Simulation summary

A neutral P interstitial in Y2ZrP3 (I4/mmm) (30-atom cell, from the pure elements) was studied in DFT-PBEsol, where its formation energy E_f equals 1.88 eV.